Computed values

Crystal, Symmetry, System, Theory, Remark, Result, lab value
LiC6, P6/mmm, "(10-10) surface, 3.7 Å film", PBEsol, -, work function 6.27 eV, -
Fe2NiC, "Cc, #9", -, PBEsol, -, volume 9.5 Å³/atom, -
cubic perovskite strontium titanate, -, "point defect Y_Sr, substitution level 1/8", MS2, doubtful: it includes the strain energy of another functional's geometry, substitution energy -0.01 eV, -
CdInAlO4, "R3m, #160", "point defect Pb_In, +1.5% biaxial strain in the (0001) plane (indexed on the ordered cell), 1 in 4", PBEsol, -, calculated widest gap near the Fermi level 0.556 eV; calculated gap between filled and empty levels 0.000 eV, -
zinc-blende AlP, F-43m, -, PET-OMAD-S (machine-learned potential), -, volume 20.5 Å³/atom, -
alpha-zirconium, -, "point defect N_i^{×}, 36-atom supercell, elemental reference states", LDA, doubtful: it includes the strain energy of another functional's geometry, formation energy -4.84 eV, -
Cs2GeI6, "Fm-3m, #225", "(111) face, 6.5 Å thick film", PBE, doubtful: it includes the strain energy of another functional's geometry, surface energy 0.03 J/m2, -
cubic potassium antimonide, -, "(110) face, 17.4 Å thick film", LDA, -, electron affinity 2.48 eV, "K3Sb (cubic, Fm-3m): electron affinity 0.9 eV (p-type photocathode)"
MnSb, -, "(11-20) film, about 8 Å thick, with Ni for the outermost Mn", r2SCAN, -, density of states within about 0.2 eV of the Fermi level 0.644 states/eV per atom; spin polarisation near the Fermi level -12.35 %; largest spin moment on one atom 3.359 μB, -
TiW3, "C2/m, #12", "(100) face, 4.5 Å thick film", r2SCAN, -, density of states within about 0.2 eV of the Fermi level 1.360 states/eV per atom, -
TiAl2, "Cmmm, #65", "(100) face, 7.8 Å thick film", PBEsol, -, mean distance to the nearest neighbour 2.731 Å; distance between the film's outermost nuclei 6.043 Å; shortest distance between two atoms 2.708 Å, -
Hf2Ta3C5, "I4/mmm, #139", -, PBE, -, calculated band gap 0.00 eV, -
ordered InP0.6As0.4, "Cm, #8", "(010) face, 4.3 Å thick film", PBE, -, surface energy 0.42 J/m2, -
tin (Sn), -, "slab cut parallel to the (111) plane, ~8 Å thick, outermost Sn replaced by Sb", HSE06, -, calculated band gap 0.00 eV, -
Na3Cr3GeO8, "P2/m, #10", "point defect v_Cr^{×} (site 2 of 2), 30-atom supercell", PBEsol, -, net spin moment of the cell 4 μB; largest spin moment on one atom 2.156 μB, -
TlSbPBr, "R3m, #160", -, PBEsol, -, lowest optical phonon at the zone centre (negative if imaginary) 47.85 cm⁻¹, -
Ga2PAs, P3m1, "(11-20) surface, 7.8 Å film", PET-MAD-S 1.6+D3(BJ) (machine-learned potential), -, surface energy 0.82 J/m2, -
W3Ge2Si4, C2/m, -, PBEsol, -, density of states within about 0.4 eV of the Fermi level 0.168 states/eV per atom, -
ordered Sn0.25Si0.25Ge0.5, "P-4m2, #115", "point defect Sb_Sn, dopant: Sb, 25%", LDA, -, lattice constant a 4.078 Å; lattice constant c 5.837 Å; mean distance from the doped site to its 4 nearest neighbours 2.646 Å; change in volume per atom 1.020 %, -
WC-type MoN, P-6m2, "(11-20) surface, 5.7 Å film", PBEsol, -, density of states within about 0.2 eV of the Fermi level 0.480 states/eV per atom, -
ordered WS0.75Se1.25, "P3m1, #156", "point defect v_W^{×} (site 2 of 4), 36-atom supercell, elemental reference states", PBE+D3(BJ), -, formation energy 5.25 eV, -
NbSiC2, "Cm, #8", -, PBE, -, density 5.059 g/cm³; mean distance to the nearest neighbour 1.936 Å; lattice constant a 5.975 Å; lattice constant b 10.19 Å; lattice constant c 4.689 Å; β of the conventional cell 90.10 °, -
hafnium nitride chloride (HfNCl), "Pmmn, #59", "isolated sheet, 1-layer-thick film", LDA, -, ionization energy 6.41 eV, -
CaLaCu4Ge4, C2/m, "(010) surface, 8.4 Å film", optB88-vdW, -, work function 4.05 eV, -